Zr2MnAg [P4/mmm] was studied in DFT-r2SCAN, where its absorption of a small sphere in water (400 to 700 nm) equals 18 μm²/μm³ and its absorption of a small sphere in water (700 to 1350 nm) equals 5.2 μm²/μm³.
The 99Ru Mössbauer parameters of TaRu2Pd [P4/mmm] was studied in DFT-r2SCAN, where its isomer shift against Ru metal (Ru) equals -0.06 mm/s, its quadrupole coupling (Ru) equals -0.08 mm/s, its field gradient Vzz (Ru) equals -1.08 ×10²¹ V/m² and its field gradient's asymmetry (Ru) equals 0.73.